Simulation summary

TaV (Cmmm); vdW-DF-cx; V/N: 15.6 Å³/atom
ordered ZnS$_{0.75}$Se$_{0.25}$ (P3m1), under 4.5 GPa pressure; CHGNet 0.3.0 (machine-learned potential); V/N: 19.9 Å³/atom
GeSi$_2$C$_3$ (P3m1); LDA; calculated energy band gap: 1.28 eV
Cu$_6$SnPb (Pmm2); PET-MAD-S 1.6 (machine-learned potential); formation energy: 0.10 eV atom⁻¹
half-Heusler yttrium palladium bismuthide (F$\bar{4}$3m); vdW-DF2; V/N: 27.9 Å³/atom
ordered Mg$_{0.5}$Cd$_{0.5}$Se (R3m), under 4.5 GPa pressure; PBE0@PBE; calculated energy band gap: 3.13 eV
SnSiO4 (Cmmm); PBE+D3; calculated E$_g$^dir: 1.536 eV
GeSb2Te4 (R-3m), +1.5% biaxial strain in the (10-10) plane; PBEsol; V/N: 29.2 Å³/atom
Fe$_7$Co$_6$Ni (P2/m), -0.5% isotropic strain within the (001) plane; PBE; cell parameter a: 6.311 angstrom; unit-cell edge length b: 2.855 angstrom; lattice parameter c: 9.023 angstrom; density ρ: 8.296 g cm⁻³; avg. NN distance r$_{NN}$: 2.456 angstrom; shortest Co–neighbor distance in the first coordination shell: 2.452 angstrom
hafnium niobium oxide HfNbO4 (P-4m2, no. 115), ε_biax = +2% in the (001) plane; PBE (remark: doubtful: the average over energy may be far from the value at the Fermi level itself, and can even change the other way); average DOS within approximately ±0.2 eV of the Fermi level: 0.659 states/eV per atom
ordered SnS$_{0.125}$Se$_{0.875}$ (Cm); RPBE; effective mass of electrons: 0.20 m₀
LaIrGe (I4$_1$md); SevenNet-l3i5 (machine-learned potential); V/N: 23.2 Å³/atom
LiNb$_2$AgO$_6$ (R32), in the LiOs$_2$AgO$_6$ lattice; PBE; calculated E$_g$^dir: 1.443 eV
BAlSb$_2$ (P$\bar{4}$m2), +1.2% strain applied along the [110] axis; PBE; mean ε$_{trans}$: -0.354 %
aluminium nitride (AlN) (F$\bar{4}$3m); AM05; Voigt–Reuss–Hill shear modulus: 119.5 GPa; Hill-averaged Young's modulus: 299.1 GPa; total energy per atom referenced to the wurtzite (B4) structure: 22.76 meV/atom; Poisson's ratio (Voigt–Reuss–Hill average): 0.252; theoretical Vickers hardness (H$_v$, empirical model): 18.04 GPa [observed: AlN (P63mc): shear modulus = 131 GPa, Young's modulus = 310 GPa (ceramic, 99.8% purity), Poisson's ratio = 0.24 (ceramic); AlN (wurtzite, P63mc): Vickers hardness = 1230 kgf/mm²]
ordered Zr$_{0.5}$Ti$_{0.5}$N (R$\bar{3}$m); LDA (VWN); average DOS within approximately ±0.2 eV of the Fermi level: 0.389 states/eV per atom
HfZr2N3 (I4/mmm), +1.6% uniaxial strain along [001], other dimensions held; SevenNet-0 (machine-learned potential); energy relative to the unstrained structure: 4.136 meV/atom; tension-positive uniaxial stress: 6.660 GPa
IrPdGeSi (Pm), +2.4% biaxial strain in the (100) plane; revPBE; average DOS within approximately ±0.2 eV of the Fermi level: 0.164 states/eV per atom
titanium orthosilicate (TiSiO$_4$) (I$\bar{4}$); MS2 (remark: doubtful: it includes the strain energy of another functional's geometry); formation energy: -2.84 eV atom⁻¹
NiNbMo$_2$ (Fm$\bar{3}$m); PBE; density ρ: 9.379 g cm⁻³; avg. NN distance r$_{NN}$: 2.703 angstrom; cell parameter a: 6.243 angstrom; average distance from the Ni site to its 8 nearest neighbors: 2.703 angstrom
Ga2Al3As5 (R3m); LDA; bulk modulus B: 75 GPa
ZrV4N5 (I4/mmm); PET-OMat-S (machine-learned potential) (remark: without LO-TO splitting); highest phonon wavenumber at q = 0 (without LO–TO splitting): 661 cm⁻¹
delta-TiH2 (Fm-3m); PBEsol (remark: doubtful: the cell is unstable against strain in DFT); single-crystal elastic constant C11: 128.1 GPa; single-crystal elastic constant C12: 163.2 GPa; single-crystal elastic constant C44: -14.95 GPa
Co$_2$NiSn (Fm$\bar{3}$m); MACE-MPA-0 (machine-learned potential) (remark: without LO-TO splitting); highest phonon wavenumber at q = 0 (without LO–TO splitting): 195 cm⁻¹